InGa3P4 (P3m1) by DFT-r2SCAN -> volume per atom 21.6 Å³ per atom
IrPt$_2$Al$_2$ (P$\bar{3}$m1) by PET-OMAD-S (machine-learned potential) -> G$_{VRH}$ 77.71 GPa, Hill-averaged Young's modulus 205.5 GPa, C11 311.4 GPa, C12 144.6 GPa, C13 133.2 GPa, C33 292.2 GPa
ordered Ba$_{0.75}$Sr$_{0.25}$ (Cmmm) by DFT (LDA) (remark: doubtful) -> Fermi velocity averaged over the Fermi surface 2.947 10⁵ m/s
BaSrLaCa$_3$ (I4/mmm) by DFT-HSE06 -> bulk elastic modulus 15 GPa